Calculated properties

Q: What does DFT-r2SCAN give for La2N2Se [C2/c, No. 15]?
A: The average on-site force constant of La is 154 N/m, the average on-site force constant of N is 237 N/m and the average on-site force constant of Se is 90 N/m.

Q: What does DFT-r2SCAN give for Zn2GeF8 [C2/m, No. 12] (remark: without LO-TO splitting)?
A: The highest-frequency Γ mode without LO–TO splitting is 651 cm^-1.